Simulation summary

pristine GaN(10-10), O atom (in OH; bonded to H, and to Ga of the surface) of reacted H2O (split into OH (on Ga) and H (on N)), adsorbed at an areal density of 1.01/nm² by r2SCAN ΔSCF on r2SCAN+rVV10 geometries (remark: its lab check passed, but had no case like this; other products may be lower) → O 1s binding energy (referenced to the vacuum level of the adsorbate-free surface, calibrated to one measured line) 535.53 eV
clean Si(100)-p(2×2) surface with asymmetric dimers, O atom (bonded to Mo, and to Si of the surface; O-Mo 1.89 Å, O-surface Si 1.68 Å) of intact adsorbed MoO2Cl2, adsorbed at an areal density of 0.85/nm² by PBEsol ΔSCF on r2SCAN+rVV10 geometries (remark: its lab check passed, but had no case like this; at best metastable, as a reacted form is lower; less sure, as electrons probably drifted into a level that the hole pulls down) → O 1s binding energy (referenced to the vacuum level of the adsorbate-free surface, calibrated to one measured line) 536.20 eV
clean m-HfO2(-111), O atom (in C12H10Co2O6; bonded to C, and to Hf of the surface; O-C 1.17 Å, O-surface Hf 2.55 Å; one of 2 alike) of reacted dicobalt hexacarbonyl tert-butylacetylene (rearranged), adsorbed at an areal density of 0.76/nm² by HSE06 ΔSCF on r2SCAN+rVV10 geometries (remark: its lab check passed, but had no case like this; other products may be lower; less sure, as electrons probably drifted into a level that the hole pulls down) → O 1s binding energy (referenced to the vacuum level of the adsorbate-free surface, calibrated to one measured line) 538.82 eV, O 1s binding energy shift relative to the substrate peak 3.34 eV
low-cristobalite SiO2 (101) facet terminated by single silanols at 4.9/nm², surface O atom (bonded to Si, and to Si of the adsorbate; 0.3 Å below the adsorbate-free surface's top heavy atom) beside the adsorbed product of the step O-SiHMe2* + O3 → O-SiMe2(OOOH)* (earlier: SiH2Me2 binds at O-H and loses H as H2), adsorbed at an areal density of 0.61/nm² by r2SCAN ΔSCF on r2SCAN+rVV10 geometries (remark: its lab check passed, but had no case like this; the product may have lower forms) → O 1s binding energy (referenced to the vacuum level of the adsorbate-free surface, calibrated to one measured line) 537.67 eV, O 1s binding energy shift relative to the substrate peak -0.30 eV, O 1s initial-state shift vs. the substrate line -0.21 eV, O 1s final-state shift vs. the substrate line -0.09 eV
amorphous Al2O3 bearing 7.2 OH groups per square nanometer, O atom (bonded to C and Hf, and to Al of the surface) of intact adsorbed Hf(OiPr)4, adsorbed at an areal density of 0.45/nm² by r2SCAN ΔSCF on r2SCAN+rVV10 geometries (remark: its lab check passed, but had no case like this; one small patch, and a learned potential made the glass; the surface is metastable, as it has a lower form) → O 1s binding energy (referenced to the vacuum level of the adsorbate-free surface, calibrated to one measured line) 536.28 eV, O 1s binding energy shift relative to the substrate peak 0.25 eV, O 1s initial-state shift vs. the substrate line 0.18 eV, O 1s final-state shift vs. the substrate line 0.07 eV
TiN(001)/a-Al2O3/TiN(001) stack, O atom (bonded to 3 Al at 1.73 to 1.82 Å; 2.6 Å from the defect's centre; 3.7 Å into the amorphous Al2O3 from the electrode's outer plane) at N on O's site (2.1 Å into the amorphous Al2O3 from the electrode's outer plane) in a stack by LAK ΔSCF on r2SCAN geometries (remark: atoms' shifts narrowly missed their lab check; one small model of the interface; the stack has a lower, rebuilt form; the oxide's binding energies are probably too high) → O 1s core-electron binding energy (CEBE) from the Fermi level, with one-line calibration to experiment 532.46 eV
adsorbate-free β-Ga2O3(010), surface O atom (bonded to N of the adsorbate; 2.0 Å above the adsorbate-free surface's top heavy atom) beside reacted NF3 (split into NO (with O from the slab, with no bond to the surface) and 3 × F (on Ga)), adsorbed at an areal density of 0.73/nm² by HSE06 ΔSCF on r2SCAN+rVV10 geometries (remark: its lab check passed, but had no case like this; the surface is metastable, as it has a lower form; other products may be lower; less sure, as electrons probably drifted into a level that the hole pulls down) → O 1s binding energy (referenced to the vacuum level of the adsorbate-free surface, calibrated to one measured line) 541.48 eV, O 1s binding energy shift relative to the substrate peak 5.19 eV
amorphous InGaZnO4 with 6.9 OH per nm², surface O atom (bonded to H and In, and to Al of the adsorbate; 0.3 Å above the adsorbate-free surface's top heavy atom) beside the adsorbed product of the step O-AlEt2* + H2O → O-AlEt(OH)* + C2H6 (earlier: AlEt3 monomer binds at O-H and loses Et as C2H6), coverage 0.86 per nm² by PBEsol ΔSCF on r2SCAN+rVV10 geometries (remark: its lab check passed, but had no case like this; one small patch, and a learned potential made the glass; the surface is metastable, as it has a lower form; the product may have lower forms) → O 1s binding energy (referenced to the vacuum level of the adsorbate-free surface, calibrated to one measured line) 536.91 eV, O 1s binding energy shift relative to the substrate peak 2.27 eV
amorphous Si2N2O with 1.7 NH2, 3.4 OH and 3.4 NH per nm², surface O atom (bonded to H and Si, and to Hf of the adsorbate; donating an H bond to O; 1.1 Å below the adsorbate-free surface's top heavy atom) beside intact adsorbed Hf(NMe2)4, coverage 0.85 per nm² by HSE06 ΔSCF on r2SCAN+rVV10 geometries (remark: its lab check passed, but had no case like this; one small patch, and a learned potential made the glass; the surface is metastable, as it has a lower form) → O 1s binding energy (referenced to the vacuum level of the adsorbate-free surface, calibrated to one measured line) 537.19 eV, O 1s binding energy shift relative to the substrate peak 0.87 eV
hydroxylated rutile SnO2(110) with 4.7 terminal and 4.7 bridging OH per nm², surface O atom (bonded to Sn, and to Si of the adsorbate; accepting an H bond from O; level with the adsorbate-free surface's top heavy atom) beside the adsorbed product of the step O-H* + SiH3(NiPr2) → O-SiH3* + HNiPr2, adsorbed at an areal density of 0.78/nm² by PBEsol ΔSCF on r2SCAN+rVV10 geometries (remark: its lab check passed, but had no case like this; the product may have lower forms) → O 1s binding energy (referenced to the vacuum level of the adsorbate-free surface, calibrated to one measured line) 536.06 eV, O 1s binding energy shift relative to the substrate peak 0.12 eV
hydroxylated (0001) surface of wurtzite ZnO with 5.6 bridging OH groups per nm², surface O atom (bonded to Zn, and to Ta of the adsorbate; accepting an H bond from O; 0.6 Å above the adsorbate-free surface's top heavy atom) beside reacted TaCl5 (split into Cl4Ta (on O and Zn) and Cl (on Zn)), adsorbed at an areal density of 0.92/nm² by r2SCAN ΔSCF on r2SCAN+rVV10 geometries (remark: its lab check passed, but had no case like this; the slab has an unscreened polarization field; the slab's own field lowers the top's lines by roughly 0.2 eV against the substrate's; other products may be lower) → O 1s binding energy (referenced to the vacuum level of the adsorbate-free surface, calibrated to one measured line) 533.69 eV, O 1s binding energy shift relative to the substrate peak 0.41 eV, O 1s initial-state shift vs. the substrate line 0.29 eV
bare (111)-oriented copper surface, O atom (in ClO2W; bonded to W, and to Cu of the surface; one of 2 alike) of reacted WO2Cl2 (split into ClO2W (on Cu) and Cl (on Cu)), adsorbed at an areal density of 1.14/nm² by PBEsol ΔSCF on r2SCAN+rVV10 geometries (remark: its lab check passed, but had no case like this; other products may be lower) → E_B(O 1s) (E_F = 0, calibrated to one experimental line) 530.40 eV
bare hexagonal La2O3(0001), surface O atom (bonded to 4 La; 1.1 Å below the adsorbate-free surface's top heavy atom) beside reacted EtSH (split into C2H5S (on La) and H (on O)), coverage 0.83 per nm² by r2SCAN ΔSCF on r2SCAN+rVV10 geometries (remark: its lab check passed, but had no case like this; other products may be lower; a little less sure, as it converged slowly) → O 1s binding energy (referenced to the vacuum level of the adsorbate-free surface, calibrated to one measured line) 532.83 eV
pristine Cu2O(111), surface O atom (bonded to 3 Cu, and to Si of the adsorbate; 0.2 Å above the adsorbate-free surface's top heavy atom) beside reacted Si2Cl6 (split into Cl4Si2 (on Cu and O) and 2 × Cl (on Cu)), adsorbed at an areal density of 0.81/nm² by r2SCAN ΔSCF on r2SCAN+rVV10 geometries (remark: its lab check passed, but had no case like this; another termination may be more stable; the surface is metastable, as it has a lower form; other products may be lower) → O 1s binding energy (referenced to the vacuum level of the adsorbate-free surface, calibrated to one measured line) 536.63 eV, O 1s binding energy shift relative to the substrate peak 0.89 eV, O 1s initial-state shift vs. the substrate line 0.15 eV, O 1s final-state shift vs. the substrate line 0.74 eV
hydroxylated anatase TiO2(001) surface (4.7 terminal OH/nm²), surface O atom (bonded to O and 2 Ti; 1.5 Å below the adsorbate-free surface's top heavy atom) beside reacted XeF2 (split into Xe (with no bond to the surface) and 2 × F (on Ti)), adsorbed at an areal density of 0.78/nm² by HSE06 ΔSCF on r2SCAN+rVV10 geometries (remark: its lab check passed, but had no case like this; the real surface's full reconstruction is left out; other products may be lower) → O 1s binding energy (referenced to the vacuum level of the adsorbate-free surface, calibrated to one measured line) 538.18 eV, O 1s binding energy shift relative to the substrate peak 2.42 eV
Si0.5Ge0.5(100), with OH on each dimer's Si and H on its Ge, on alternate sides of the row, surface O atom (bonded to H, and to Al of the adsorbate; accepting an H bond from O; 0.9 Å above the adsorbate-free surface's top heavy atom) beside reacted AlEt3 (split into C4H11AlO (with OH from the slab, with no bond to the surface) and C2H5 (on Si)), coverage 0.82 per nm² by r2SCAN ΔSCF on r2SCAN+rVV10 geometries (remark: its lab check passed, but had no case like this; one random arrangement of the alloy; other products may be lower) → O 1s binding energy (referenced to the vacuum level of the adsorbate-free surface, calibrated to one measured line) 536.39 eV
bare (111)-oriented iridium surface, O atom (in CO; bonded to C) of reacted Co(CO)3(NO) (split into C2CoNO3 (on Ir) and CO (on Ir)), adsorbed at an areal density of 0.98/nm² by RPBE ΔSCF on r2SCAN+rVV10 geometries (remark: its lab check passed, but had no case like this; other products may be lower) → E_B(O 1s) (E_F = 0, calibrated to one experimental line) 532.05 eV
amorphous Ta2O5 bearing 4.7 OH groups per square nanometer, O atom (bonded to C, and to Ta of the surface) of intact adsorbed acetic acid, adsorbed at an areal density of 0.79/nm² by HSE06 ΔSCF on r2SCAN+rVV10 geometries (remark: its lab check passed, but had no case like this; one small patch, and a learned potential made the glass; the surface is metastable, as it has a lower form; at best metastable, as a reacted form is lower) → O 1s binding energy (referenced to the vacuum level of the adsorbate-free surface, calibrated to one measured line) 537.43 eV, O 1s binding energy shift relative to the substrate peak 2.12 eV
pristine In0.5Ga0.5As(110), O atom (bonded to Ru, and to As and In of the surface) of intact adsorbed RuO4, adsorbed at an areal density of 0.69/nm² by HSE06 ΔSCF on r2SCAN+rVV10 geometries (remark: its lab check passed, but had no case like this; the alloy is an ordered stand-in; a bond of the surface opens; less sure, as electrons probably drifted into a level that the hole pulls down) → O 1s binding energy (referenced to the vacuum level of the adsorbate-free surface, calibrated to one measured line) 536.03 eV
monoclinic ZrO2(-111) hydroxylated to 4.5 bridged OH groups/nm², O atom (bonded to 2 H, and to Zr of the surface; donating an H bond to O) of intact adsorbed H2O, adsorbed at an areal density of 0.75/nm² by PBEsol ΔSCF on r2SCAN+rVV10 geometries (remark: its lab check passed, but had no case like this; a bond of the surface opens) → O 1s binding energy (referenced to the vacuum level of the adsorbate-free surface, calibrated to one measured line) 537.54 eV, O 1s binding energy shift relative to the substrate peak 2.71 eV
adsorbate-free β-Si3N4(0001), O atom (bonded to C; one of 3 alike) of intact adsorbed W(CO)6, adsorbed at an areal density of 0.67/nm² by r2SCAN ΔSCF on r2SCAN+rVV10 geometries (remark: its lab check passed, but had no case like this; the surface is metastable, as it has a lower form) → O 1s binding energy (referenced to the vacuum level of the adsorbate-free surface, calibrated to one measured line) 536.76 eV
Y2O3(111) (bixbyite, clean surface), O atom (in C5HF6O2; bonded to C, and to 2 Y of the surface) of reacted hexafluoroacetylacetone (enol) (split into C5HF6O2 (on Y) and H (on O)), adsorbed at an areal density of 0.52/nm² by PBEsol ΔSCF on r2SCAN+rVV10 geometries (remark: its lab check passed, but had no case like this; other products may be lower; less sure, as electrons probably drifted into a level that the hole pulls down) → O 1s binding energy (referenced to the vacuum level of the adsorbate-free surface, calibrated to one measured line) 537.38 eV, O 1s binding energy shift relative to the substrate peak 3.34 eV
4H-SiC (11-20), clean, O atom (bonded to C, and to Si of the surface) of intact adsorbed acetylacetone (enol), adsorbed at an areal density of 0.93/nm² by HSE06 ΔSCF on r2SCAN+rVV10 geometries (remark: at best metastable, as a reacted form is lower) → O 1s binding energy (referenced to the vacuum level of the adsorbate-free surface, calibrated to one measured line) 536.43 eV
bare (0001)-oriented ruthenium surface, O atom (bonded to C; one of 2 alike) of intact adsorbed dicobalt hexacarbonyl tert-butylacetylene, adsorbed at an areal density of 0.63/nm² by RPBE ΔSCF on r2SCAN+rVV10 geometries (remark: its lab check passed, but had no case like this; partly dissociated, with a bond stretched by over 18%; a charge-transfer final state, so the main line may lie higher) → E_B(O 1s) (E_F = 0, calibrated to one experimental line) 532.37 eV